Calculated properties

| crystal | space group | case | functional | remark | result | experiment |
|---|---|---|---|---|---|---|
| monoclinic NiPO3 | #12 | free-standing 2D crystal, 2 layers | rev-vdW-DF2 | not the ground state | magnetization M 0.40 μ_B/atom | - |
| orthorhombic elemental phosphorus (P) | #64 | - | PBE+D3(BJ) | - | lattice parameter a 3.323 Å; length of lattice vector b 10.20 Å; c-axis lattice parameter 4.164 Å | a = 3.32 Å (oC8, on the paper's own axes) |
| monoclinic BaSrPt2Sb6 | #5 | neutral vacant Pt site (site 1 of 2), 30-atom cell | DFT-PBEsol | - | density of states N(E) averaged over approximately E_F ± 0.4 eV 0.452 states/eV per atom | - |
| monoclinic GeSn3Si2N8 | #5 | neutral Si-on-Sn antisite (site 2 of 2), 28-atom cell, from the pure elements | DFT-PBEsol | doubtful | formation enthalpy -3.33 eV | - |
| Zr2CN | P4/mmm | - | AM05 | - | density of states N(E) averaged over approximately E_F ± 0.2 eV 0.252 states/eV per atom; average band velocity magnitude at E_F 8.003 10⁵ m/s | - |
| rhombohedral BiSbTe3 | #160 | free-standing 2D crystal, 3 layers | r²SCAN+D3(BJ) | doubtful | conduction band minimum below the vacuum level 4.40 eV | - |
| bromellite (beryllia) | - | (10-10)-oriented surface, 4.7 Å film | MACE-MPA-0 (machine-learned potential) | - | γ_surf 0.76 J m-2 | - |
| (1 1 0) orthorhombic ZrTiSi4 surface | #22 | 8.5 Å film | DFT-PBEsol | - | γ_surf 2.26 J m-2 | - |
| (0001) rhombohedral Fe4Co surface | #166 | 8.2 Å film | MEAM (force field) | - | γ_surf 2.72 J m-2 | - |
| tetragonal TaNbC2 | #123 | - | PET-MAD-S 1.6 (machine-learned potential) | - | volume 11.2 Å3/atom | - |
| (11-20) rhombohedral IrPd surface | #166 | 5.4 Å film | DFT-PBE | - | density of states N(E) averaged over approximately E_F ± 0.2 eV 1.603 states/eV per atom | - |
| Li2AsPSe4 | Cm | - | HSE06@PBE | doubtful: the step to a band edge, which was taken from another method's bands, may not hold here | theoretical E_gap 0.33 eV | - |